| compound | space group | functional | remark | formation energy [eV/atom] |
|---|---|---|---|---|
| Ti2TaMoGe2 | Pmc21 | DFT (PBEsol) | - | -0.56 |
| In3BNAs3 | R3m, no. 160 | DFT (PBEsol) | - | 0.59 |
| Tl2SbBi | Ima2 | PET-OMat-S (machine-learned potential) | - | 0.17 |
| NiAlSn | I4mm, no. 107 | RPA@PBEsol | doubtful: it includes the strain energy of another functional's geometry | -0.09 |
| PdAg2Sn4 | C2/m, no. 12 | r2SCAN+rVV10 | - | -0.11 |
| PtIr4Al5 | P4/m, no. 83 | RPA@r2SCAN | doubtful: it includes the strain energy of another functional's geometry | -0.96 |
| Fe2RhCo2NiGa2 | P-4m2, no. 115 | r2SCAN meta-GGA | - | -0.34 |
| Cs2Cu2HfSe4 | C222, no. 21 | vdW-DF3-opt1 | doubtful: it includes the strain energy of another functional's geometry | -1.02 |